Computed values

## GaTe, sheet, +2.4% biaxial strain in its plane
GGA-PBE results
reciprocal of the direction-averaged inverse hole effective mass: 1.249 mₑ
ΔE vs. the undeformed cell: 8.035 meV atom⁻¹
average in-plane stress (tensile positive): 1.479 N/m

## monoclinic LuO8ScTa2 in P2, No. 3
GGA-PBEsol results
atomic volume: 11.9 Å³/atom

## orthorhombic ordered Sn0.5Ge0.5Te in Pmn2_1, No. 31
DFT-LDA results
atomic volume: 27.9 Å³/atom

## CaVS3 in P4mm, spins ferromagnetic
SCAN results
magnetic moment: 0.21 Bohr magnetons per atom

## trigonal titanium disulfide in P-3m1, No. 164, with the lattice vectors of SnS2
PBE+D3(BJ) results
compression modulus: 10 GPa
experimental value: unstrained TiS2 (P-3m1): bulk modulus 45.9 GPa

## h-scandium nitride
GGA-PBEsol results
lowest q = 0 optical phonon frequency ν_opt (minus sign if imaginary): 244.0 1/cm

## orthorhombic ordered Sb2Se1.5Te1.5 in Pmn2_1, No. 31, biaxial ε∥ = +1%, (010) plane
PBE+D3(BJ) results
reciprocal of the direction-averaged inverse hole effective mass: 0.721 mₑ
ΔE vs. the undeformed cell: 1.275 meV atom⁻¹
⟨σ∥⟩ (tension positive): 0.724 GPa

## orthorhombic GeO4W in Pnna, No. 52, biaxial ε∥ = -0.5%, (010) plane
HSE06@PBE results
computed band gap: 2.26 eV

## orthorhombic LiNa5S6 in Amm2, No. 38, biaxial ε∥ = +2.4%, (010) plane
GGA-PBEsol results
average electron effective mass: 0.36 mₑ

## tetragonal ordered Cd0.25Zn0.75O in I-42m, No. 121, with the lattice vectors of MgZn3O4
PBE+D4 results
average electron effective mass: 0.08 mₑ

## monoclinic AlGaInN3 in Cm, No. 8
revPBE results
reciprocal of the direction-averaged inverse hole effective mass: 0.498 mₑ

## CoRuSi2 in P4/mmm
PET-OMat-S (machine-learned potential) results
elastic stiffness coefficient c44: 87.87 GPa
Poisson's ratio (Voigt–Reuss–Hill average): 0.319
longitudinal sound velocity vl (polycrystalline): 6.729 km s⁻¹
vt (polycrystal): 3.471 km s⁻¹
ΘD (elastic): 508.8 K